DFT results

[r2SCAN] tetragonal sodium tetrathiovanadate (Na3VS4) [P-421c]: distance to the next valence band = 0.00 eV
[r2SCAN] monoclinic CaNaO12ScSi4Zn [C2]: electrons per atom (filled shells, Zn 3d) = 10, band centre from the valence band top (filled shells, Zn 3d) = -3.58 eV, electrons per atom (filled shells, Sc 3d) = 1.2, band centre from the valence band top (filled shells, Sc 3d) = -3.08 eV, electrons per atom (filled shells, Si 3p) = 0.9, band centre from the valence band top (filled shells, Si 3p) = -4.57 eV
[r2SCAN] orthorhombic AsSc4Te3 [Cmmm]: mean interband ε2 from 800 to 2500 nm = 14
[r2SCAN] tetragonal FS2SrU [P4/nmm]: sizes of spin moments (with spin-orbit coupling, U) = 2.11 μB